Simulation summary

zirconium titanium sulfide (ZrTiS6) [Pm]
functional: vdW-DF-cx
D_calc: 3.57 g/cm^3
energy above the convex hull of competing phases: 16 meV atom⁻¹

fergusonite lutetium tantalate [C2/c]
functional: an optimally tuned hybrid (PBE-based)
tuned amount of Fock exchange in the short range: 26.1 %
quadratic spread of the Wannier function used to tune the functional: 1.07 Å²

PbCuSeF [P4/nmm]
functional: r2SCAN
calculated direct band gap: 1.37 eV

strontium gold arsenide (SrAuAs) [P6_3/mmc]
functional: r2SCAN+rVV10
formation energy: -1.05 eV per atom

WC (tungsten carbide) [P6_3/mmc], NM calculation
functional: r2SCAN
D_calc: 15.72 g/cm^3
cohesive energy Ec: 7.91 eV per atom
DOS at the Fermi level: 0.21 per eV per atom
experiment: WC (P-6m2): cohesive energy 376 kcal/mol; WC (phase not stated): density 15.6 g/cm³ (ceramic, hot-pressed, W2C second phase present, Archimedes water immersion)

SrCaMnTiO6 [Pma2]
functional: r2SCAN+U
transport spin polarization for the optimal current direction: 0.0 %
maximum altermagnetic splitting ΔE_max: 0.00 eV
mean altermagnetic spin-splitting energy ⟨ΔE⟩: 0.000 eV
E(lowest non-altermagnetic order) − E(lowest altermagnetic order): -0.2 meV per magnetic atom

TiIBr2 [Cmcm], double counting: following, kelvin: 600
functional: PBEsol+DMFT at 600 K, paramagnetic
paramagnetic DMFT band gap: 0.3 eV
maximum persistent local magnetic moment along one axis in the paramagnetic state (DMFT): 1.0 μ_B
largest instantaneous local magnetic moment along one axis from DMFT: 1.47 μ_B

RbGdTeS [Pmmn]
functional: r2SCAN+rVV10
formation energy: -1.88 eV per atom